DFT results

r²SCAN predicts that an O vacancy with added F near the interface of amorphous Al2O3 on amorphous SiO2 (0.6 Å into the amorphous Al2O3 from interface 1) (remark: one site in one model; a lower structure may be missing; includes a wider rearrangement of the stack; an unsure charge correction; not checked against measurements) has an E_bind (> 0 if bound) relative to interstitial F 4.7 Å into amorphous SiO2, EF at VBM (a-Al2O3) of 4.37 eV.